HfZrSi₂O₈ (Amm2); rev-vdW-DF2; electron effective mass m*: 0.39 mₑ
Au₂CuSn (P4mm); DFT (PBEsol); density of states N(E) averaged over approximately E_F ± 0.2 eV: 0.279 states/eV per atom